First-principles data

L10 iron palladium (101) (No. 123)
functional: r2SCAN
work function: 4.61 eV

Nb₃Mn₆GaGe₂ (No. 71)
functional: r2SCAN
shear modulus: 42 GPa
Young's modulus: 113 GPa

ScW4B (Cmcm)
functional: r2SCAN
volume: 14.8 Å³/atom

Al₂SiTe (No. 122)
functional: r2SCAN+rVV10
density: 3.32 g/cm³
energy above competing phases: 41 meV/atom
cohesive energy: 3.88 eV/atom